Computed values

When the La$_2$CuAl$_6$Si$_4$(10$\bar{1}$1) surface (space group R$\bar{3}$m, no. 166) (d$_{slab}$ = 3.6 Å) is calculated with GGA-PBEsol, the E$_{surf}$ is 1.2 J m⁻². When a neutral tellurium-on-zinc antisite ($\mathrm{Te_{Zn}}$) in ordered Cd$_{0.5}$Zn$_{0.5}$Te (space group P3m1, no. 156) (36-atom supercell, referenced to the pure elements) is calculated with r2SCAN+rVV10+SOC (remark: doubtful: it includes the strain energy of another functional's geometry), the energy of formation is 2.5 eV. When the Ru$_2$CoNi$_2$Al$_5$(110) surface (space group P4/mmm, no. 123) (d$_{slab}$ = 8.3 Å) is calculated with GGA-PBEsol, the work function φ is 4.9 eV. When a neutral S interstitial in Cd4SSe3 (space group Amm2) (32-atom cell, from the pure elements) is calculated with SCAN+rVV10 (remark: doubtful: it includes the strain energy of another functional's geometry), the energy of formation is 1.1 eV.